KY2AgO4 (#12), -1.6% equibiaxial strain in (010); HSE06@PBE; calculated band gap 3.71 eV
wurtzite aluminum antimonide (#186); HSE06; calculated band gap 1.73 eV; vs experimental value: AlSb (phase not stated): band gap = 1.6 eV (indirect, conduction minimum at X)
Mg3ZnO4 (#123); SevenNet-l3i5 (machine-learned potential); energy relative to the R-3m structure -2.45 meV/atom
Zn3InAlO6 (R3m), -2% biaxial strain in the (0001) plane; PBE; lattice constant a 3.229 Å; lattice constant c 42.59 Å; density 5.621 g/cm³; mean distance to the nearest neighbour 1.971 Å; shortest distance from O to its first shell of neighbours 1.864 Å; longest distance from O to its first shell of neighbours 2.189 Å
NiAg3 (#25); PBEsol; volume 15.1 Å³/atom
tetragonal barium titanium oxide, (001) plane strained biaxially by +1%, remaining dimensions unchanged; PET-OMAD-S (machine-learned potential); energy relative to the unstrained cell 3.034 meV/atom; mean in-plane stress, positive in tension 3.707 GPa
dolomite-type MgCdC2O6, applied [1-100]–[0001] shear of +1.8%; GLLB-SC (remark: doubtful); hole mass (harmonic mean over directions) 3.526 m_e
TaPbSe2 (#187), under uniaxial strain of -3% in the [11-20] direction, other dimensions fixed; LDA; mean distance to the nearest neighbour 2.655 Å; shortest distance from Ta to its first shell of neighbours 2.549 Å; longest distance from Ta to its first shell of neighbours 2.566 Å
NaVSi2O6 (C2/c); r²SCAN; net magnetic moment 0.00 μB/atom
NbSSe, 2D sheet, uniaxial strain εyy = -0.75%, y in-plane and ⊥ shortest lattice vector; PBE (remark: doubtful); work function 5.61 eV
MoPtS4 (#164); r2SCAN+rVV10; density of states within about 0.4 eV of the Fermi level 0.324 states/eV per atom
SrTiNi2Zn (#38); PET-OMat-S (machine-learned potential) (remark: without LO-TO splitting); highest zone-center phonon frequency 274 cm-1
Pb2SSe (R3m); AM05; hole mass (harmonic mean over directions) 0.627 m_e
Ga8P5As3 (#6); r²SCAN (remark: doubtful: it includes the strain energy of another functional's geometry); formation energy -0.47 eV/atom
InAl2N3 (P-3m1); PBE+D3(BJ); volume 11.7 Å³/atom
InGaSb2 (#216); PBE+SOC (remark: doubtful: it includes the strain energy of another functional's geometry); formation energy -0.12 eV/atom